Calculated properties

formula, space group, functional, ρ [g/cm³], E_compound − E_competing phases [meV per atom], E_coh [eV per atom], density of states at the Fermi level [per eV per atom]
PtAu2ZrO5, Pmn21, r2SCAN meta-GGA, 10.03, 71, 5.01, 0.13
Ba2CaRuSb3, P3m1, r2SCAN meta-GGA, 5.22, 122, 3.78, 0.22